Simulation summary

Crystal	Space group	observed	Method	Result
MgCr(CO₃)₂	C2	-	r2SCAN+U+rVV10	formation enthalpy -1.99 eV atom⁻¹
Sr2Ca2MnTiGe2O12	P1	-	r2SCAN meta-GGA	volumetric mass density 5.29 g/cm3; formation energy ΔEcp relative to the most competing phases 54 meV per atom; atomisation energy per atom 5.59 eV atom⁻¹
Mn₄CoSiB₂	Amm2	-	r2SCAN meta-GGA	B0 150 GPa
GeMoO₅	Pnma	-	r2SCAN+rVV10	volumetric mass density 4.32 g/cm3; formation energy ΔEcp relative to the most competing phases 107 meV per atom; atomisation energy per atom 5.38 eV atom⁻¹
SrGa2	P6/mmm	-	r2SCAN meta-GGA	volume 25.6 Å3/atom
Fe4Ni3PtSi16	P4/mmm	-	r2SCAN meta-GGA	volume 13.1 Å3/atom
SiO₂	I4̄3m	SiO2 (phase not stated): formation enthalpy -908.3 kJ/mol (298 K)	r2SCAN+rVV10	formation enthalpy -3.01 eV atom⁻¹
Cu3Ni4O7	P1	-	r2SCAN+U	modulus of rigidity (G) 79 GPa; tensile modulus 206 GPa